{"formula": "Hf2SbSc", "sg": "Cmcm, orthorhombic", "case": "(010) surface", "xc": "RPBE", "remark": "on (010), next to Sc", "E_ads(dissociated H2O, adjacent fragments, RPBE) [eV]": -1.47}
{"formula": "GdCu5", "sg": "P6/mmm", "case": "(10-10) surface", "xc": "RPBE", "remark": "on the GdCu side of (10−10), O next to Gd, H to Cu and Gd", "E_ads(dissociated H2O, adjacent fragments, RPBE) [eV]": -2.34}